Calculated properties

Within r²SCAN, Sb-doped 3C-SiC (F-43m, 7.6×10²⁰ cm⁻³, 1.56% of C sites substituted) (periodically doped with neutral impurities, r2SCAN cell parameters from before doping, excluding SOC) (remark: not checked against measurements; the Fermi level is uncertain) is found to have a Fermi level above the conduction band edge of 0.366 eV.
Within LAK on r2SCAN geometries, antimony-doped SiGe (F-43m) with a dopant concentration of 3.7×10²⁰ atoms/cm³ (1.56% of the germanium replaced) (periodically doped ordered alloy, neutral impurities, r2SCAN cell parameters from before doping, excluding SOC) (remark: not checked against measurements) is found to have a Fermi level above the conduction band edge (undoped host with as many electrons in jellium) of 0.145 eV.
Sb-doped 3C-SiC (F-43m) with 3.7% of the C sites substituted (1.8×10²¹ cm⁻³) (periodically doped with neutral impurities, r2SCAN cell parameters from before doping, excluding SOC) was studied in LAK on r2SCAN geometries (remark: not checked against measurements), where its Fermi level above the conduction band edge equals 0.604 eV.
β-Ga2O3:Hf (C2/m) with [Hf] = 1.6×10²¹ cm⁻³ (4.17% of the Ga sites) (periodic supercell, dopant charge state q = 0, site next to 6 O, undoped r2SCAN cell parameters, site point group m, SOC not included) was studied in HSE06 on r2SCAN geometries (remark: not checked against measurements), where its Fermi level above the conduction band edge equals 1.396 eV.
Within TASK on r2SCAN geometries, cubic In2O3 (space group Ia-3) in which Ti replaces 3.12% of the In atoms (9.5×10²⁰ cm⁻³) (ordered neutral dopants, site CN = 6 (O neighbors), undoped-host lattice (r2SCAN), site sym. 2, w/o SOC) (remark: not checked against measurements; another form is close in energy, and other methods may prefer it) is found to have a Fermi level above the conduction band edge of 1.066 eV.
Within LAK on r2SCAN geometries, Ga-site-doped GaN (P63mc, [Sn]/([Sn]+[Ga]) = 2.78%, N_Sn = 1.2×10²¹ cm⁻³) (periodically doped with neutral impurities, r2SCAN cell parameters from before doping, excluding SOC) (remark: not checked against measurements) is found to have a Fermi level above the conduction band edge (undoped host with as many electrons in rigid bands) of 1.299 eV and a density of states at the Fermi level (undoped host with as many electrons in rigid bands) of 2e+21 per eV per cm³.
Within TASK on r2SCAN geometries, silicon-doped GaAs (F-43m) with a dopant concentration of 8.1×10²⁰ atoms/cm³ (3.7% of the gallium replaced) (periodically doped with neutral impurities, r2SCAN cell parameters from before doping, excluding SOC) (remark: not checked against measurements) is found to have a Fermi level above the conduction band edge (undoped host with as many electrons in rigid bands) of 0.693 eV and a density of states at the Fermi level (undoped host with as many electrons in rigid bands) of 3.7e+21 per eV per cm³.
Within r²SCAN, sulfur-doped InAs (F-43m) with a dopant concentration of 6.6×10²⁰ atoms/cm³ (3.7% of the arsenic replaced) (periodically repeated neutral impurity, at the pure host's r2SCAN+rVV10 lattice constants, SOC not included) (remark: not checked against measurements) is found to have a Fermi level above the conduction band edge (undoped host with as many electrons in rigid bands) of 1.344 eV and a density of states at the Fermi level (undoped host with as many electrons in rigid bands) of 3.5e+21 per eV per cm³.
GaAs (F-43m) with Te on 6.25% of the As sites (1.4×10²¹ cm⁻³) (periodic array of neutral dopants, at the undoped r2SCAN lattice, no spin-orbit coupling) was studied in r²SCAN (remark: not checked against measurements), where its Fermi level above the conduction band edge (undoped host with as many electrons in rigid bands) equals 0.879 eV and its density of states at the Fermi level (undoped host with as many electrons in rigid bands) equals 7.6e+21 per eV per cm³.
β-Ga2O3:I (C2/m) with [I] = 1.6×10²¹ cm⁻³ (2.78% of the O sites) (periodic array of neutral dopants, site beside 3 Ga (1 of them tetrahedral), at the undoped r2SCAN lattice, no spin-orbit coupling) was studied in LAK on r2SCAN geometries (remark: not checked against measurements; forms that distort the whole host were lower), where its Fermi level above the conduction band edge (undoped host with as many electrons in jellium) equals 1.343 eV.
β-Ga2O3:Ta (C2/m) with [Ta] = 3.2×10²¹ cm⁻³ (8.33% of the Ga sites) (neutral dopants periodically arranged on sites with 6-fold oxygen coordination, undoped lattice constants from r2SCAN, SOC omitted) was studied in r²SCAN (remark: not checked against measurements; the band is ill-defined, so it's taken as rigid; dopant states pin the Fermi level, so the carrier count is an estimate), where its Fermi level above the conduction band edge equals 1.567 eV.
Within r²SCAN, 4H-SiC (P63mc) with As on 1.56% of the Si sites (7.6×10²⁰ cm⁻³) (periodic array of neutral dopants, site beside 4 C (quasi-cubic), at the undoped r2SCAN lattice, site symmetry 3m, no spin-orbit coupling) (remark: not checked against measurements; another form is close in energy, and other methods may prefer it) is found to have a Fermi level above the conduction band edge of 0.274 eV.
Within HSE06 on r2SCAN geometries, P-doped SiGe (F-43m, 6.25% of Ge sites substituted, 1.5×10²¹ cm⁻³) (periodically doped ordered alloy, neutral impurities, r2SCAN cell parameters from before doping, excluding SOC) (remark: not checked against measurements; the sampled k-points may miss some valleys) is found to have a Fermi level above the conduction band edge (undoped host with as many electrons in jellium) of 0.376 eV.
Ga-site-doped GaN (P63mc, [Ge]/([Ge]+[Ga]) = 2.78%, N_Ge = 1.2×10²¹ cm⁻³) (periodically doped with neutral impurities, r2SCAN cell parameters from before doping, excluding SOC) was studied in HSE06 on r2SCAN geometries (remark: not checked against measurements), where its Fermi level above the conduction band edge (undoped host with as many electrons in jellium) equals 1.370 eV.
Within r²SCAN, Zn-site-doped ZnO (P63mc, [Al]/([Al]+[Zn]) = 6.25%, N_Al = 2.6×10²¹ cm⁻³) (periodically doped with neutral impurities, r2SCAN cell parameters from before doping, excluding SOC) (remark: not checked against measurements) is found to have a Fermi level above the conduction band edge (undoped host with as many electrons in jellium) of 1.785 eV.
3C-SiC (F-43m) with Te on 0.926% of the C sites (4.5×10²⁰ cm⁻³) (periodic array of neutral dopants, at the undoped r2SCAN lattice, no spin-orbit coupling) was studied in r²SCAN (remark: not checked against measurements), where its Fermi level above the conduction band edge (undoped host with as many electrons in rigid bands) equals 0.468 eV and its density of states at the Fermi level (undoped host with as many electrons in rigid bands) equals 3.1e+21 per eV per cm³.